DFT results

## monoclinic Na₃Rh₂US₆ [C2/m, No. 12]
r2SCAN meta-GGA results
net magnetization: 0.00 μ_B/atom

## cubic Be₃Mn₄Si₃O₁₂Se [P4̄3n, No. 218]
r2SCAN+U results
net magnetization: 0.00 μ_B/atom

## cubic HfNbRu₂ [Fm3̄m, No. 225]
r2SCAN meta-GGA results
net magnetization: 0.07 μ_B/atom

## Tl2Ag2PuTe4 [C2/m]
r2SCAN+rVV10 results
net magnetization: 0.00 μ_B/atom